Calculated properties

gas-phase dissociative ionization e⁻ + HfH(NMe2)3 → HfH(NMe2)2 + NMe2⁺ (rearranged) + 2 e⁻ / B2GP-PLYP-D3(BJ)//ωB97X-D3(BJ) (remark: not checked against measurements) / thermodynamic threshold energy at 0 K 10.12 eV
gas-phase dissociative electron attachment e⁻ + NbF4(OtBu) → NbF3(OtBu) + F⁻ / r²SCAN-D4//ωB97X-D3(BJ) (remark: not checked against measurements) / thermodynamic threshold energy at 0 K 2.31 eV
gas-phase dissociative electron attachment e⁻ + CoCp(CO)(thf) → Co(CO)(thf) + Cp⁻, thf: tetrahydrofuran / PBE0-D3(BJ)//ωB97X-D3(BJ) (remark: not checked against measurements; a ground state's spin is unsure) / thermodynamic threshold energy at 0 K 1.27 eV
gas-phase dissociative electron attachment e⁻ + YEt2(NH2) → YEt2⁻ (rearranged) + NH2 / B2GP-PLYP-D3(BJ)//ωB97X-D3(BJ) (remark: not checked against measurements) / thermodynamic threshold energy at 0 K 3.45 eV
the gas-phase dissociative ionization e⁻ + AlMe2(NMe2) → AlMe2 + NMe2⁺ (rearranged) + 2 e⁻ / CCSD(T)//ωB97X-D3(BJ) (remark: not checked against measurements) / thermodynamic threshold energy at 0 K 9.89 eV
the gas-phase dissociative ionization e⁻ + SiMe(NMe2)3 → SiMe(NMe2)2 + NMe2⁺ (rearranged) + 2 e⁻ / B2GP-PLYP-D3(BJ)//ωB97X-D3(BJ) (remark: not checked against measurements) / thermodynamic threshold energy at 0 K 9.90 eV
gas-phase dissociative ionization e⁻ + BMe3(OMe2) → BMe2(OMe2) + CH3⁺ + 2 e⁻ / B2GP-PLYP-D3(BJ)//ωB97X-D3(BJ) (remark: not checked against measurements) / thermodynamic threshold energy at 0 K 13.91 eV
gas-phase ion-pair formation e⁻ + MnCp(CO)(PF3) → MnCp(CO)⁺ + PF3⁻ + e⁻ / PBE0-D3(BJ)//ωB97X-D3(BJ) (remark: not checked against measurements; a ground state's spin is unsure) / thermodynamic threshold energy at 0 K 7.28 eV
NO⁻ formation from Fe(CO)2(NO) by gas-phase DEA with loss of neutral Fe(CO)2 / CCSD(T)//ωB97X-D3(BJ) (remark: not checked against measurements; some of this molecule's thresholds have a large triples correction; spin-contaminated) / thermodynamic threshold energy at 0 K 2.03 eV
gas-phase dissociative ionization e⁻ + GaBr3(OMe2) → GaBr2(OMe2)⁺ + Br + 2 e⁻ / CCSD(T)//ωB97X-D3(BJ) (remark: not checked against measurements) / thermodynamic threshold energy at 0 K 10.21 eV
gas-phase dissociative electron attachment e⁻ + SeMe(NiPr2) → Se(NiPr2)⁻ + CH3 / CCSD(T)//ωB97X-D3(BJ) (remark: not checked against measurements) / thermodynamic threshold energy at 0 K 0.76 eV
gas-phase ion-pair formation e⁻ + Co(acac)(C2H4) → Co(C2H4)⁺ + acac⁻ + e⁻, acac: acetylacetonato / ωB97M-V//ωB97X-D3(BJ) (remark: not checked against measurements) / thermodynamic threshold energy at 0 K 7.96 eV
gas-phase dissociative electron attachment e⁻ + InCl3(OMe2) → InCl2(OMe2) + Cl⁻ / CCSD(T)//ωB97X-D3(BJ) (remark: not checked against measurements) / thermodynamic threshold energy at 0 K 0.47 eV
the gas-phase dissociative electron attachment e⁻ + AlMe2(OtBu) → AlMe2 + OtBu⁻ / CCSD(T)//ωB97X-D3(BJ) (remark: not checked against measurements) / thermodynamic threshold energy at 0 K 3.30 eV
gas-phase dissociative electron attachment e⁻ + CrCp(CO)(NO) → Cr(CO)(NO) + Cp⁻ / r²SCAN-D4//ωB97X-D3(BJ) (remark: not checked against measurements) / thermodynamic threshold energy at 0 K 2.15 eV
gas-phase dissociative electron attachment e⁻ + BCl2(OSiMe3) → BCl(OSiMe3)⁻ (as loosely held pieces) + Cl / CCSD(T)//ωB97X-D3(BJ) (remark: not checked against measurements) / thermodynamic threshold energy at 0 K 3.80 eV
gas-phase dissociative electron attachment e⁻ + Ti(MeCp)H3 → TiH3 + MeCp⁻ / ωB97M-V//ωB97X-D3(BJ) (remark: not checked against measurements; unsure, as CCSD(T) disagrees) / thermodynamic threshold energy at 0 K 2.18 eV
gas-phase dissociative electron attachment e⁻ + ScCl2(NHtBu) → ScCl(NHtBu) + Cl⁻ / PBE0-D3(BJ)//ωB97X-D3(BJ) (remark: not checked against measurements) / thermodynamic threshold energy at 0 K 1.77 eV
gas-phase ion-pair formation e⁻ + WCp2H2 → WCpH2⁺ + Cp⁻ + e⁻ / CCSD(T)//ωB97X-D3(BJ) (remark: not checked against measurements; some of this molecule's thresholds have a large triples correction) / thermodynamic threshold energy at 0 K 10.66 eV
the gas-phase dissociative ionization e⁻ + Ru(CO)(PMe3) → Ru(PMe3) + CO⁺ + 2 e⁻ / CCSD(T)//ωB97X-D3(BJ) (remark: not checked against measurements; some of this molecule's thresholds have a large triples correction; a ground state's spin is unsure) / thermodynamic threshold energy at 0 K 16.37 eV
gas-phase ion-pair formation e⁻ + Pd(OH)(hfac) → Pd(hfac)⁺ + OH⁻ + e⁻, hfac: hexafluoroacetylacetonato / PBE0-D3(BJ)//ωB97X-D3(BJ) (remark: not checked against measurements) / thermodynamic threshold energy at 0 K 9.40 eV
gas-phase ion-pair formation e⁻ + SiF3(hmds) → SiF2(hmds)⁺ (rearranged) + F⁻ + e⁻, hmds: bis(trimethylsilyl)amido / B2GP-PLYP-D3(BJ)//ωB97X-D3(BJ) (remark: not checked against measurements) / thermodynamic threshold energy at 0 K 8.98 eV
the gas-phase dissociative ionization e⁻ + VCpF → VF⁺ + Cp + 2 e⁻ / r²SCAN-D4//ωB97X-D3(BJ) (remark: not checked against measurements) / thermodynamic threshold energy at 0 K 12.09 eV
dissociative ionization of gaseous WOCl4(OH2) to WOCl4⁺ + H2O + 2e⁻ by electron impact / CCSD(T)//ωB97X-D3(BJ) (remark: not checked against measurements; some of this molecule's thresholds have a large triples correction) / thermodynamic threshold energy at 0 K 11.01 eV
gas-phase dissociative electron attachment e⁻ + GeH3(NEt2) → GeH3 + NEt2⁻ / CCSD(T)//ωB97X-D3(BJ) (remark: not checked against measurements) / thermodynamic threshold energy at 0 K 2.30 eV
gas-phase dissociative electron attachment e⁻ + Si(OMe)3(acac) → Si(OMe)2(acac)⁻ (rearranged) + OCH3, acac: acetylacetonato / r²SCAN-D4//ωB97X-D3(BJ) (remark: not checked against measurements) / thermodynamic threshold energy at 0 K 2.47 eV
the gas-phase dissociative electron attachment e⁻ + VEtCl3 → VEtCl2⁻ (rearranged) + Cl / CCSD(T)//ωB97X-D3(BJ) (remark: not checked against measurements; a large triples correction) / thermodynamic threshold energy at 0 K 1.55 eV
gas-phase ion-pair formation e⁻ + HNMe2 → NMe2⁺ (rearranged) + H⁻ + e⁻, parent molecule: dimethylamine / CCSD(T)//ωB97X-D3(BJ) (remark: not checked against measurements) / thermodynamic threshold energy at 0 K 8.97 eV
gas-phase dissociative electron attachment e⁻ + Zr(NHtBu)(OMe)3 → Zr(NHtBu)(OMe)2 + OCH3⁻ / r²SCAN-D4//ωB97X-D3(BJ) (remark: not checked against measurements) / thermodynamic threshold energy at 0 K 3.22 eV
gas-phase dissociative electron attachment e⁻ + InMe3(SMe2) → InMe2(SMe2) + CH3⁻ / CCSD(T)//ωB97X-D3(BJ) (remark: not checked against measurements) / thermodynamic threshold energy at 0 K 2.76 eV
the gas-phase ion-pair formation e⁻ + PtCpMe3 → PtCpMe2⁺ + CH3⁻ + e⁻ / r²SCAN-D4//ωB97X-D3(BJ) (remark: not checked against measurements) / thermodynamic threshold energy at 0 K 9.08 eV
fragmentation of an isolated Nb(CF3)Cl4 molecule into NbCl4⁻ and CF3 upon electron attachment / ωB97M-V//ωB97X-D3(BJ) (remark: not checked against measurements) / thermodynamic threshold energy at 0 K -1.28 eV